Computed values

HfAsI (space group Pmmn) by r2SCAN+D4, averaged at 300 K → mean hole mass 0.24 mₑ
hafnium oxysulfide (space group P2$_{1}$3) by r2SCAN, averaged at 300 K → mean hole mass 1.28 mₑ
NaZnP (space group Pnma) by r2SCAN, averaged at 300 K → mean hole mass 0.79 mₑ
sodium lutetium sulfide (space group R$\bar{3}$m) by a calculation of effective masses (r2SCAN on HSE06's structure, without spin-orbit coupling) → mean hole mass 0.85 mₑ, density-of-states mass of the electrons 1.41 mₑ, electron mass in the lightest direction 0.47 mₑ, electron mass in the heaviest direction 0.76 mₑ, electrons' distance to the next band at their edge 2.82 eV, density-of-states mass of the holes 1.79 mₑ
AsMg$_{2}$N$_{3}$ (space group Cmc2$_{1}$) by a calculation of effective masses (r2SCAN on HSE06's structure, without spin-orbit coupling) → mean hole mass 1.43 mₑ, density-of-states mass of the electrons 0.30 mₑ, electron mass in the lightest direction 0.27 mₑ, electron mass in the heaviest direction 0.33 mₑ, electrons' distance to the next band at their edge 1.75 eV, density-of-states mass of the holes 2.97 mₑ
LiSSi$_{7}$ (space group P$\bar{3}$m1) by r2SCAN+rVV10, without spin-orbit coupling, averaged at 300 K → mean hole mass 0.45 mₑ
GeTe3I2 (space group R-3m) by r2SCAN, averaged at 300 K → mean hole mass 0.80 mₑ
calcite-type indium(III) borate (space group R$\bar{3}$c) by r2SCAN, averaged at 300 K → mean hole mass 1.76 mₑ
MnNaSb (space group Cmcm) by r2SCAN+rVV10, averaged at 300 K → mean hole mass 0.53 mₑ
LaSe$_{2}$Tl (space group R$\bar{3}$m) by r2SCAN+rVV10, averaged at 300 K → mean hole mass 0.37 mₑ
AlInSi$_{2}$Te$_{6}$ (space group R3) by r2SCAN+rVV10, averaged at 300 K → mean hole mass 0.53 mₑ
AsMg$_{6}$N$_{2}$Sb (space group P4/mmm) by a calculation of effective masses (r2SCAN on HSE06's structure, without spin-orbit coupling) → mean hole mass 0.31 mₑ, density-of-states mass of the electrons 0.57 mₑ, electron mass in the lightest direction 0.26 mₑ, electron mass in the heaviest direction 0.27 mₑ, electrons' distance to the next band at their edge 0.00 eV, density-of-states mass of the holes 0.47 mₑ
BrHg$_{2}$Sb (space group Pmma) by r2SCAN+D4, averaged at 300 K → mean hole mass 0.46 mₑ
ilmenite-type lithium metaarsenate by a calculation of effective masses (r2SCAN on HSE06's structure, without spin-orbit coupling) → mean hole mass 4.97 mₑ, density-of-states mass of the electrons 0.56 mₑ, electron mass in the lightest direction 0.49 mₑ, electron mass in the heaviest direction 0.80 mₑ, electrons' distance to the next band at their edge 2.07 eV, density-of-states mass of the holes 16.20 mₑ
NbSe2S2 (space group P-1) by r2SCAN+rVV10, averaged at 300 K → mean hole mass 1.04 mₑ
B$_{2}$Na$_{2}$O$_{6}$Ti (space group R$\bar{3}$) by r2SCAN, averaged at 300 K → mean hole mass 6.70 mₑ
RbInTe2 (space group I4/mcm) by r2SCAN+rVV10, averaged at 300 K → mean hole mass 0.84 mₑ
AgFeSe2 (space group Pna21) by r2SCAN, averaged at 300 K → mean hole mass 0.63 mₑ
LiSrAs (space group Pnma) by r2SCAN+rVV10, averaged at 300 K → mean hole mass 0.49 mₑ
nickel(II) selenate (space group Cmcm) by r2SCAN+rVV10, averaged at 300 K → mean hole mass 4.58 mₑ
ClIrS (space group Pmmn) by r2SCAN+rVV10, averaged at 300 K → mean hole mass 0.18 mₑ
NaNbO$_{2}$ (space group P6$_{3}$/mmc) by a calculation of effective masses (r2SCAN on HSE06's structure, without spin-orbit coupling) → mean hole mass 0.72 mₑ, density-of-states mass of the electrons 4.19 mₑ, electron mass in the lightest direction 1.09 mₑ, electron mass in the heaviest direction 1.64 mₑ, electrons' distance to the next band at their edge 0.37 eV, density-of-states mass of the holes 0.74 mₑ
Zn2ScGaO5 (space group R3m) by a calculation of effective masses (r2SCAN on HSE06's structure, without spin-orbit coupling) → mean hole mass 2.47 mₑ, density-of-states mass of the electrons 0.34 mₑ, electron mass in the lightest direction 0.33 mₑ, electron mass in the heaviest direction 0.40 mₑ, electrons' distance to the next band at their edge 2.27 eV, density-of-states mass of the holes 5.01 mₑ
NaSbSe$_{2}$ (space group C2/c) by r2SCAN, averaged at 300 K → mean hole mass 0.37 mₑ
AuCl$_{5}$Cs$_{2}$Pd (space group P4/mmm) by a calculation of effective masses (r2SCAN on HSE06's structure, without spin-orbit coupling) → mean hole mass 3.48 mₑ, density-of-states mass of the electrons 0.33 mₑ, electron mass in the lightest direction 0.23 mₑ, electron mass in the heaviest direction 0.41 mₑ, electrons' distance to the next band at their edge 2.74 eV, density-of-states mass of the holes 3.38 mₑ
Cs2AgSbI6 (space group R-3) by r2SCAN+rVV10, averaged at 300 K → mean hole mass 0.34 mₑ
Ag$_{2}$BiS$_{4}$Y (space group R$\bar{3}$m) by PBE, averaged at 300 K → mean hole mass 0.607 mₑ
Cu$_{2}$MoSe$_{4}$ (space group I$\bar{4}$2m) by r2SCAN+rVV10, averaged at 300 K → mean hole mass 0.952 mₑ
kyawthuite (BiSbO4) (space group C2/c) by a calculation of effective masses (r2SCAN on HSE06's structure, without spin-orbit coupling) → mean hole mass 2.17 mₑ, density-of-states mass of the electrons 1.46 mₑ, electron mass in the lightest direction 0.45 mₑ, electron mass in the heaviest direction 3.40 mₑ, electrons' distance to the next band at their edge 0.74 eV, density-of-states mass of the holes 3.87 mₑ
cubic potassium metatantalate by r2SCAN, averaged at 300 K → mean hole mass 2.02 mₑ
CsO$_{2}$Sb (space group C2/c) by r2SCAN+rVV10, averaged at 300 K → mean hole mass 3.48 mₑ
ZnGeSiO5 (space group C2/c) by a calculation of effective masses (r2SCAN on HSE06's structure, without spin-orbit coupling) → mean hole mass 2.25 mₑ, density-of-states mass of the electrons 0.35 mₑ, electron mass in the lightest direction 0.34 mₑ, electron mass in the heaviest direction 0.37 mₑ, electrons' distance to the next band at their edge 2.13 eV, density-of-states mass of the holes 4.65 mₑ